First-principles data

At the r2SCAN+U shifted to the HSE06 gap level, RbEuMnO3 in Cmcm shows an E_onset (direct absorption, α = 10/μm) of 1.75 eV and a maximum theoretical PV efficiency for a 0.5-micrometer-thick absorber (direct absorption only) of 25.4 %. According to r2SCAN+rVV10 shifted to the HSE06 gap, RbScPuCl6 in P-31c has an E_onset (direct absorption, α = 10/μm) of 1.12 eV. According to r2SCAN shifted to the HSE06 gap, fluorite-type radium fluoride has an E_onset (direct absorption, α = 10/μm) of 8.77 eV, an absorption coefficient at 589 nm from direct transitions of 0.00 per μm and a maximum theoretical PV efficiency for a 0.5-micrometer-thick absorber (direct absorption only) of 0.0 %. At the r2SCAN shifted to the HSE06 gap level, langbeinite-type Be3Cd2Rb2F12 shows an E_onset (direct absorption, α = 10/μm) of 8.56 eV, an absorption coefficient at 589 nm from direct transitions of 0.00 per μm and a maximum theoretical PV efficiency for a 0.5-micrometer-thick absorber (direct absorption only) of 0.0 %. At the r2SCAN shifted to the HSE06 gap level, UPa3Cs4O12 in Im-3m, No. 229 shows an E_onset (direct absorption, α = 10/μm) of 5.84 eV, an absorption coefficient at 589 nm from direct transitions of 0.00 per μm and a maximum theoretical PV efficiency for a 0.5-micrometer-thick absorber (direct absorption only) of 0.0 %. At the r2SCAN shifted to the HSE06 gap level, Mg2RuH6 in Fm-3m shows an E_onset (direct absorption, α = 10/μm) of 5.88 eV, an absorption coefficient at 589 nm from direct transitions of 0.00 per μm and a maximum theoretical PV efficiency for a 0.5-micrometer-thick absorber (direct absorption only) of 0.0 %. At the r2SCAN+U shifted to the HSE06 gap level, tricobalt tetroxide (Co3O4) in Fd-3m, No. 227 shows an E_onset (direct absorption, α = 10/μm) of 3.56 eV, an absorption coefficient at 589 nm from direct transitions of 0.00 per μm and a maximum theoretical PV efficiency for a 0.5-micrometer-thick absorber (direct absorption only) of 1.4 %. According to r2SCAN shifted to the HSE06 gap, ordered Ba0.5Sr0.5Hf0.5Zr0.5O3 in F-43m, No. 216 has an E_onset (direct absorption, α = 10/μm) of 5.84 eV, an absorption coefficient at 589 nm from direct transitions of 0.00 per μm and a maximum theoretical PV efficiency for a 0.5-micrometer-thick absorber (direct absorption only) of 0.0 %. At the r2SCAN shifted to the HSE06 gap level, V2RuBaO8 in P-3, No. 147 shows an E_onset (direct absorption, α = 10/μm) of 1.95 eV and a maximum theoretical PV efficiency for a 0.5-micrometer-thick absorber (direct absorption only) of 14.8 %. According to r2SCAN shifted to the HSE06 gap, CuRbFr2F6 in Fm-3m, No. 225 has an E_onset (direct absorption, α = 10/μm) of 4.30 eV, an absorption coefficient at 589 nm from direct transitions of 0.00 per μm and a maximum theoretical PV efficiency for a 0.5-micrometer-thick absorber (direct absorption only) of 0.0 %. At the r2SCAN+rVV10 shifted to the HSE06 gap level, HoNaFr2Cl6 in Fm-3m, No. 225 shows an E_onset (direct absorption, α = 10/μm) of 6.98 eV, an absorption coefficient at 589 nm from direct transitions of 0.00 per μm and a maximum theoretical PV efficiency for a 0.5-micrometer-thick absorber (direct absorption only) of 0.0 %. At the r2SCAN shifted to the HSE06 gap level, RuAgLi2Cl8 in P2/m, No. 10 shows an E_onset (direct absorption, α = 10/μm) of 1.48 eV and a maximum theoretical PV efficiency for a 0.5-micrometer-thick absorber (direct absorption only) of 27.4 %. At the r2SCAN shifted to the HSE06 gap level, IrRbFr2F6 in Fm-3m, No. 225 shows an E_onset (direct absorption, α = 10/μm) of 8.74 eV, an absorption coefficient at 589 nm from direct transitions of 0.00 per μm and a maximum theoretical PV efficiency for a 0.5-micrometer-thick absorber (direct absorption only) of 0.0 %. According to r2SCAN shifted to the HSE06 gap, antifluorite dipotassium oxide has an E_onset (direct absorption, α = 10/μm) of 4.09 eV, an absorption coefficient at 589 nm from direct transitions of 0.00 per μm and a maximum theoretical PV efficiency for a 0.5-micrometer-thick absorber (direct absorption only) of 0.5 %. According to r2SCAN shifted to the HSE06 gap, V2AgO6 in P-1, No. 2 has an E_onset (direct absorption, α = 10/μm) of 1.85 eV and a maximum theoretical PV efficiency for a 0.5-micrometer-thick absorber (direct absorption only) of 21.9 %. At the r2SCAN shifted to the HSE06 gap level, cesium fluorosilicate (Cs2SiF6) in Fm-3m, No. 225 shows an E_onset (direct absorption, α = 10/μm) of 10.33 eV, an absorption coefficient at 589 nm from direct transitions of 0.00 per μm and a maximum theoretical PV efficiency for a 0.5-micrometer-thick absorber (direct absorption only) of 0.0 %.